Computed values

derived from diffusion Monte Carlo on cohesion (with LDA's fixed nodes) and from the RPA on formation and cohesion (on r²SCAN's orbitals) predicts that rock-salt SrTe [Fm-3m] has a cohesive-energy deficit in the random-phase approximation (RPA) of 0.21 eV/atom.

HSE06, with r²SCAN's spin-orbit correction gives TeS2 [R-3m] a calculated absorber band gap in the cell of 0.69 eV.

PBEsol+U+V (U and V by linear response) gives trigonal potassium iron oxide K2Fe4O7 [P-31m] (element: Fe) a highest PBEsol+U+V on-site magnetic moment of 3.92 Bohr magnetons.

r2SCAN gives orthorhombic iron aluminum silicide FeAl3Si2 [Pbcn] a volume of 14 Å^3/atom.

r2SCAN predicts that hexagonal ThNi2Al intermetallic [P6_3/mmc] has a bulk modulus B0 of 119 GPa.

r²SCAN+rVV10 gives YAs3Te6 [P21/m] a bulk modulus B0 of 30 GPa.

r²SCAN+rVV10 predicts that tetragonal bismuth scandium telluride BiSc4Te3 [I4/mmm] has a modulus of rigidity (G) of 36 GPa and a tensile modulus of 92 GPa.

r2SCAN predicts that tetragonal HfMn2Ga5 intermetallic [I4/mmm] (non-spin-polarized) has a theoretical density of 9.12 g/cm^3, a cohesive energy Ec of 3.40 eV/atom and a total DOS at the Fermi energy of 0.992 per eV per atom.